- zinc-blende GaP [F-43m], Au on Ga's site, charge -1, spin 1/2, about Cs symmetry, nucleus: Ga with 4 P at 2.32 to 2.37 Å, 5.95 Å from the atom with the most spin: r2SCAN on HSE06 geometries spin density integrated over the atom's Voronoi cell 0.011 electrons
- diamond cubic silicon [Fd-3m], (Pt_Si–Se_Si) defect complex, charge 0, spin 1, about C3v symmetry, nucleus: Si with 4 Si at 2.36 Å, 5.94 Å from the atom with the most spin, mean of 6 alike: DFT-HSE06 (remark: the ground state is unsure; sensitive to the k-mesh) spin density integrated over the atom's Voronoi cell 0.035 electrons, integrated s spin density inside the atomic PAW sphere 0.004 electrons, l = 1 component of the spin population in the atom's PAW sphere 0.013 electrons, d-projected spin magnetization within the atom's PAW sphere 0.001 electrons